Task: estimate the r²SCAN on r²SCAN+rVV10 geometries result for a surface O atom (bonded to H and Hf, and to Mo of the adsorbate; accepting an H bond from O; 0.1 Å above the adsorbate-free surface's top heavy atom) beside intact adsorbed MoO2Cl2 on hydroxylated monoclinic HfO$_{2}$($\bar{1}$11) surface (2.3 terminal OH/nm², 2.3 bridging OH/nm²) (surface coverage 0.76 nm⁻²).
Answer: Bader charge on O in the ground state -1.30 e and final-state partial charge on O from Bader analysis, including the charge of the core hole -0.82 e

Task: estimate the DD-PBE0 result for interstitial hydrogen in amorphous indium gallium zinc oxide (In:Ga:Zn = 2:1:2) (Δμ = 0 relative to ½H$_{2}$, E$_{F}$ = CBM, sample 4 with 161 atoms) (remark: a learned potential made the glass; not checked against measurements).
Answer: minimum E$_{form}$ over sites (q = -1, non-hydride structures omitted at q = -1) 0.49 eV

Q: What does optB88-vdW//rev-vdW-DF2 give for the reaction MoF5* + SiCl3* → MoF4* + SiCl3F* on Si-terminated hexagonal MoSi2(10-11) (remark: this method puts whole depositions too far uphill; the surface itself rearranges)?
A: The reaction energy with each species adsorbed separately is -0.33 eV.

Q: What does r²SCAN+rVV10 give for single Fe atom on a pristine 2D GaSe sheet, one monolayer thick and freestanding (at the site of strongest binding)?
A: The distance of the atom from the monolayer mid-plane is 0.00 Å, the QTAIM charge of Fe is 0.06 e, the Hirshfeld moment on Fe is 1.98 μ_B, the spin moment of the whole cell (N↑ − N↓) is 2 μ_B and the r$_{min}$(Fe–Ga) is 2.43 Å.

Q: What does r²SCAN+rVV10//rev-vdW-DF2 give for Ir(111): SiHOC(CF$_{3}$)(CHC(CF$_{3}$)(O))* -> SiOC(CF$_{3}$)(CHC(CF$_{3}$)(O))* + H* (remark: the same calculation in rev-vdW-DF2 missed its lab check)?
A: The activation energy from the adsorbed reactant is 0.31 eV.

Q: What does r²SCAN+rVV10 give for the etch step (*O)3TiF + HF(g) + H2O(g) → (*O)2TiF2···*OH + H2O(g) (HF adding across the Ti-O back bond, with H2O as the proton's relay; Ti in place of the reacting Si atom) on hydroxylated α-cristobalite SiO$_{2}$(101) (4.9 OH/nm², single silanols) (periodic slab with a lateral area of 1.63 nm²)?
A: The length of the new titanium–fluorine bond in the reaction product is 1.82 Å and the length of the new oxygen–hydrogen bond in the reaction product is 0.97 Å.

Task: estimate the r²SCAN on r²SCAN+rVV10 geometries result for an F atom (bonded to Si of the surface) of reacted CF3 (split into CF2 (on Si) and F (on Si)) on clean NiSi(010) (Pnma setting, b the shortest axis) (surface coverage 0.89 nm⁻²) (remark: the thin slab distorts; the surface is metastable, as it has a lower form; other products may be lower).
Answer: Bader charge on F in the ground state -0.87 e, final-state partial charge on F from Bader analysis, including the charge of the core hole -0.09 e and extra electrons in the adsorbate's Bader volumes with the core hole relative to the ground state (overestimate of charge transfer) 0.27

Q: What does PBE0-D3(BJ)//ωB97X-D3(BJ) give for the gas-phase dissociative electron attachment e⁻ + RuMe4 → RuMe3 + CH3⁻ (remark: not checked against measurements)?
A: The minimum energy thermochemically required for the reaction at 0 K is 2.66 eV.

Task: estimate the r²SCAN+rVV10 result for the (110) surface of polar orthorhombic (Pca21) ZrO2 (polar axis c, bare, lowest termination found) (remark: not checked against measurements).
Answer: surface energy 1.89 J/m²

Q: What does r²SCAN-D4//ωB97X-D3(BJ) give for the gas-phase dissociative electron attachment e⁻ + InMe2(OSiH3) → InMe(OSiH3) + CH3⁻ (remark: not checked against measurements)?
A: The minimum energy thermochemically required for the reaction at 0 K is 2.48 eV.

Task: estimate the B2GP-PLYP-D3(BJ)//ωB97X-D3(BJ) result for the gas-phase dissociative ionization e⁻ + InMe2(dmae) → InMe(dmae) + CH3⁺ + 2 e⁻ (dmae: 2-dimethylaminoethoxo) (remark: not checked against measurements).
Answer: minimum energy thermochemically required for the reaction at 0 K 12.49 eV

Task: estimate the r²SCAN+rVV10 result for the reaction Hf(MeCp)2Me(OMe) → Hf(MeCp)2(OMe)* + Me* (Hf(MeCp)2Me(OMe) = methoxo(methyl)bis(methylcyclopentadienyl)hafnium) at a full inhibitor layer of butanal (bound by butanal → C4H7O* + ½ H2; 4.0 per nm²) on clean W(110) surface (lateral cell area: 1.48 nm²) (remark: not checked against measurements; an unconfirmed saddle).
Answer: transition-state level, with the zero of energy at the separated reactants 1.99 eV, transition-state energy relative to the adsorbed state 2.76 eV and ΔE$_{TS}$, inhibited minus uninhibited surface, each at its best site 5.07 eV

Q: What does ωB97X-D3(BJ) give for the encounter complex for gas-phase conversion of MoOF$_{4}$ and SiH(CH$_{3}$)$_{3}$ into MoH(O)F$_{3}$ and SiF(CH$_{3}$)$_{3}$ by ligand exchange (S = 0)?
A: The entropy minus the summed entropies of the isolated reactants, all at 1 bar and 298 K is -145.8 J/(mol K), the additional inter-reactant Mo–Si bond distance is 3.49 Å, the Mo-Si Mayer bond order (extra bond between the reactants) is 0.14 and the Hirshfeld charge of the first reactant fragment is -0.09 e.

Q: What does LAK on r²SCAN geometries give for a Ga atom (bonded to 5 O; 3.92 Å from the defect) at an O vacancy (charge +2; the missing O was bonded to 2 In, 1 Ga and 1 Zn; nearest metals Zn at 2.2 Å, Ga at 2.4 Å, In at 2.4 Å, In at 2.6 Å and Zn at 3.5 Å) in amorphous In-Ga-Zn-O (In:Ga:Zn = 2:1:1) (remark: such values missed their lab check; a learned potential made the glass)?
A: The C_Q (e²qQ/h) of ⁷¹Ga is 11.4 MHz.

Q: What does r2SCAN give for an O atom (bonded to 1 Ga and 2 Zn; 3.91 Å from the defect) at interstitial H (charge -1; as a hydroxyl; nearest metals Ga at 2.5 Å, Zn at 2.5 Å, Ga at 2.9 Å, Zn at 2.9 Å and Zn at 3.2 Å) in amorphous InGaZnO4 of low density (4.75 g/cm³) (remark: such values missed their lab check; a learned potential made the glass; metals trap two of the electrons, and in HSE06 such forms are almost never as stable as charge +1; includes a lasting rearrangement of the glass)?
A: The ¹⁷O C_Q is -5.38 MHz and the η$_{Q}$ is 0.81.

Q: What does RPBE give for epitaxial Re strained to the in-plane lattice of Pt(111) (remark: the same calculation in r2SCAN+rVV10 missed its lab check on wetting)?
A: The differential formation energy per atom of monolayer 1, unstrained bulk metal reference (wetting if negative) is 0.63 eV, the energy per atom to add ML 2, referenced to strain-free bulk metal is -0.40 eV, the energy per atom to add ML 3, referenced to strain-free bulk metal is 0.10 eV, the change in surface energy on adding the first monolayer, relative to the bulk metal is 1.47 J/m2, the binding energy per atom of the first monolayer relative to free atoms (positive = bound) is 6.41 eV and the energy change per atom on swapping the first monolayer with the substrate's outermost layer is -0.93 eV.

Task: estimate the scalar-relativistic LDA result for the Na + Rh system (two neutral atoms in free space) (zero of energy at infinitely separated atoms, lowest electronic state obtained) (remark: not checked against measurements).
Answer: interatomic potential at 0.2 Å 9160.2 eV, interatomic potential at 0.25 Å 5626.5 eV, interatomic potential at 0.3 Å 3666.4 eV, interatomic potential at 0.35 Å 2523.0 eV, interatomic potential at 0.4 Å 1810.9 eV and interatomic potential at 0.45 Å 1319.7 eV

Task: estimate the PBEsol on HSE06 geometries result for the Sn–Si complex (Sn$_{Si}$–Si$_{i}$) in elemental silicon-I (charge +1, spin 1/2, about Cs symmetry, nucleus: Si with 4 Si at 2.35 to 2.44 Å and 1 Sn at 2.68 Å, 2.43 Å from the atom with the most spin, mean of 2 alike) (remark: this charge is never the stable one; the isotropic part lacks core polarization).
Answer: ²⁹Si isotropic hyperfine coupling constant -30.3 MHz and axial component b of the ²⁹Si hyperfine tensor (A∥ = a + 2b) -2.46 MHz

Task: estimate the transition-state theory on r²SCAN+rVV10 result for the reaction HfCp(NMe2)3 → C11H22HfN3* + H* (by C-H scission; HfCp(NMe2)3 = (cyclopentadienyl)tris(dimethylamido)hafnium) at a full inhibitor layer of methanesulfonic acid (bound by MeSO3H → CH3SO3* + ½ H2; 5.7 per nm²), less one molecule per cell, on bare Ru(0001) (1.57 nm² cell, gas at 10 Pa) (remark: not checked against measurements; a product has no bond to the surface, and might desorb; assumes that the H is carried off; the inhibitors move aside, over an unknown barrier; with estimated vibrations).
Answer: common logarithm of the net per-site reaction rate in s⁻¹ at 150 °C, competition from other reactions ignored -11.9, common logarithm of the net per-site reaction rate in s⁻¹ at 250 °C, competition from other reactions ignored -11.0 and common logarithm of the net per-site reaction rate in s⁻¹ at 350 °C, competition from other reactions ignored -10.3

Q: What does optB88-vdW//rev-vdW-DF2 give for SiI$_{4}$* → SiI$_{3}$* + I* on the Si-terminated NbSi$_{2}$(10$\bar{1}$2) surface (remark: the same calculation in rev-vdW-DF2 missed its lab check; it probably has a faster way to split)?
A: The activation energy from the adsorbed reactant is 0.15 eV and the transition-state energy referenced to the vapour-phase reactant is -0.84 eV.

Task: estimate the r2SCAN result for an O vacancy with added H near the interface of amorphous HfO2 on amorphous InGaZnO4 (5.7 Å into the amorphous HfO2 from interface 1) (remark: one site in one model; a lower structure may be missing; the passivant doesn't stay bonded at the defect; binding against interstitial H probably comes from the glass's unlike sites, not an attraction; includes a wider rearrangement of the stack; not checked against measurements).
Answer: binding energy versus interstitial H 5.6 Å into amorphous HfO$_{2}$, positive if bound, E$_{F}$ at the center of the a-InGaZnO$_{4}$ band gap 0.25 eV

Task: estimate the r²SCAN+rVV10 result for H adsorbed on clean Ge(100)-p(2×2) with tilted dimers, 4.7 atoms/nm² (lateral cell area of 1.28 nm²).
Answer: mean QTAIM (Bader) atomic charge in the starting surface, surface Ge subsequently bonded to 1 added H 0.07 e, mean Bader charge of surface Ge bonded to 1 added H, after modification 0.31 e, avg. Ge-Ge back bond length, surface before modification, intact bonds, surface Ge with 1 added H 2.500 Å and final mean length of surviving Ge–Ge back bonds at surface Ge coordinated by 1 added H 2.465 Å

Q: What does r²SCAN ΔSCF give for a Zn atom (neighbours O at 1.99, 2.03, 2.05, 2.09 and 2.44 Å; nearest metal Zn at 2.97 Å) in amorphous In-Ga-Zn-O (In:Ga:Zn = 2:2:1) (quenched structure 6, no defects) (remark: not checked against measurements; a learned potential made the glass)?
A: The Zn 2p XPS binding energy shift vs. the mean over Zn atoms in the defect-free film is 0.11 eV.

Task: estimate the r2SCAN result for a Ga atom (bonded to 5 O; 3.08 Å from the defect) at interstitial H (charge -1; as H on metal; nearest metals Zn at 1.6 Å, In at 2.0 Å, Zn at 3.0 Å, Ga at 3.1 Å and Zn at 3.2 Å) in amorphous In-Ga-Zn-O (In:Ga:Zn = 5:1:6) (remark: not checked against measurements; a learned potential made the glass; usually not the lowest form at this charge; without the cell's charged background, about 0.2 eV higher per unit of positive charge; with the core hole its sign may differ).
Answer: initial-state Ga 1s core-level shift (CLS) from the mean Ga binding energy in the defect-free film -0.31 eV and initial-state Ga 1s core-level binding energy shift relative to the same atom in the defect-free structure -0.11 eV

Task: estimate the transition-state theory with Eckart tunneling on r²SCAN-D4//ωB97X-D3(BJ) result for the gas-phase silylation SiH2Cl2 + SiH2Cl2 → SiHCl2SiHCl2 + H2 (remark: not checked against measurements).
Answer: log10 rate constant (cm3 molecule-1 s-1, 100 °C, high-P limit) -48.6, log10 rate constant (cm3 molecule-1 s-1, 200 °C, high-P limit) -41.5, log10 rate constant (cm3 molecule-1 s-1, 300 °C, high-P limit) -36.8 and log10 rate constant (cm3 molecule-1 s-1, 400 °C, high-P limit) -33.4

Task: estimate the PBEsol result for indium-doped GaN, hexagonal BN-like polymorph with planarity enforced, 33.3% cation-site doping (fully relaxed, single Ga$_{32}$In$_{16}$N$_{48}$ SQS) (remark: the same calculation in HSE06 missed its lab check).
Answer: calculated band gap E$_{g}$ (counting any defect levels) 0.75 eV

Q: What does r²SCAN-D4/SMD//B3LYP-D4 give for SiF$_{3}$–OSi(OH)F$_{2}$ + H2O (aqueous Si–O cleavage, SiO$_{2}$ cluster model) (3 additional explicit water molecules, pure water, associative mechanism) (remark: this method missed its lab check; the change with temperature is unreliable)?
A: The log10 k (Eyring, per bond, k in s⁻¹, 80 °C, pure water) is 9.1 and the log10 k (Eyring, per bond, k in s⁻¹, 160 °C, pure water) is 8.7.

Q: What does scalar-relativistic r²SCAN give for an isolated pair of neutral K and Sr atoms (lowest electronic state found)?
A: The energy separation of the two lowest-lying electronic configurations found at an internuclear distance of 4 Å is 0.54 eV.

Task: estimate the scalar-relativistic r²SCAN result for the H + Rb system (two neutral atoms in free space) (lowest-lying state found, rV(r)/(Z_1Z_2) in atomic units) (remark: not checked against measurements).
Answer: screening function Φ(R = 1.2 Å) 0.0126, screening function Φ(R = 1.3 Å) 0.00892, screening function Φ(R = 1.4 Å) 0.00576, screening function Φ(R = 1.5 Å) 0.00303, screening function Φ(R = 1.6 Å) 0.000685 and screening function Φ(R = 1.8 Å) -0.00299

Q: What does r2SCAN give for Cu3Au-type HfRh$_{3}$ (remark: not checked against measurements)?
A: The Hf-s fraction of the projected DOS at the Fermi energy is 9 %, the Hf p contribution to the projected density of states at the Fermi level is 1 %, the Hf-d fraction of the projected DOS at the Fermi energy is 18 %, the Rh-s fraction of the projected DOS at the Fermi energy is 4 %, the Rh p contribution to the projected density of states at the Fermi level is 5 % and the Rh-d fraction of the projected DOS at the Fermi energy is 64 %.

Q: What does ωB97M-V//ωB97X-D3(BJ) give for the gas-phase protolysis CoCp2 + CH3OH → Co(CH3O)Cp + CpH (remark: this method missed its lab check on activation energies)?
A: The enthalpic barrier at 298 K from infinitely separated reactants along the doublet reaction path is 99.3 kJ mol⁻¹.

Q: What does scalar-relativistic MP2 give for the Mg + Cu system (two neutral atoms in free space) (zero of energy at infinitely separated atoms, lowest electronic state obtained) (remark: not checked against measurements)?
A: The interatomic potential at 0.45 Å is 939.6 eV, the interatomic potential at 0.5 Å is 690.6 eV, the interatomic potential at 0.6 Å is 397.3 eV, the interatomic potential at 0.7 Å is 242.5 eV, the interatomic potential at 0.8 Å is 147.6 eV and the interatomic potential at 0.9 Å is 88.65 eV.